Simulation summary

transition-state theory on ωB97M-V//r²SCAN+rVV10 with a CCSD(T) cluster correction run on α-cristobalite SiO2(101) with single silanols (one OH per surface Si) at 4.9 per nm², reaction O-SiH(NMe2)2* + H2O → O-SiH(NMe2)(OH)* + HNMe2 (co-reactant's ligand exchange; following O-H* + SiH(NMe2)3 → O-SiH(NMe2)2* + HNMe2; the grafted Si is bonded to one O of the surface), 1.63 nm² supercell (remark: r2SCAN+rVV10 missed its lab check on barriers; a higher saddle may lie on the way) finished: log10 k_ads→TS (k in s⁻¹) at 300 °C = 3.9, log10 k_ads→TS (k in s⁻¹) at 400 °C = 5.1
transition-state theory on rev-vdW-DF2//r²SCAN+rVV10 run on H-terminated Si(111) with one H per top-layer Si atom, reaction Si-H* + Hf(NEtMe)4 → Si-Hf(NEtMe)3* + HNEtMe (ligand exchange on a hydrogen-ended surface), 1.15 nm² supercell (remark: not checked against measurements; crowded by its periodic images; the products lie above the transition state) finished: log10 k_ads→TS (k in s⁻¹) at 100 °C = 4.4, log10 k_ads→TS (k in s⁻¹) at 200 °C = 6.2, log10 k_ads→TS (k in s⁻¹) at 300 °C = 7.4, log10 k_ads→TS (k in s⁻¹) at 400 °C = 8.2
transition-state theory on r²SCAN+rVV10 run on H-covered Si0.5Ge0.5(001)-2×1, reaction H* + H* → H2(g) (recombinative desorption) at the two atoms of one dimer (Si-H and Si-H), 2.46 nm² cell (remark: this method missed its lab check on barriers; one random arrangement of the alloy) finished: log k (base 10, s⁻¹), 400 °C = -6.0, log k (base 10, s⁻¹), 600 °C = -1.5, log k (base 10, s⁻¹), 800 °C = 1.3, log k (base 10, s⁻¹), 1000 °C = 3.2